Calculated properties

At the RPBE-D3//r²SCAN+rVV10 level, Si(nPr)Cl3 adsorbed on amorphous SiO2 with 4.1 OH per nm² (coverage 0.69 per nm², intact) (remark: the same calculation in r2SCAN+rVV10 missed its lab check; one small patch, and a learned potential made the glass; the surface is metastable, as it has a lower form) shows an adsorption energy (negative if bound) of -0.82 eV.
At the HSE06-D3//r²SCAN+rVV10 level, SiH2 adsorbed on bare α-Al2O3(0001) (coverage 0.73 per nm², intact) (remark: not checked against measurements; at best metastable, as a reacted form is lower in r2SCAN+rVV10) shows an adsorption energy (negative if bound) of -2.51 eV.
According to ωB97M-V//r²SCAN+rVV10, H2S on F-terminated Si(111), all top-layer Si dangling bonds capped by F (coverage 0.87 per nm², intact) (remark: not checked against measurements; an idealized termination) has an adsorption energy (negative if bound) of -0.18 eV.
At the RPA@PBEsol//r²SCAN+rVV10 level, aniline adsorbed on aminated monoclinic HfO2(001), with 3.8 bridging NH2 and 3.8 bridging OH per nm² (coverage 0.95 per nm², intact) (remark: not checked against measurements; the surface is metastable, as it has a lower form) shows an adsorption energy (negative if bound) of -0.87 eV.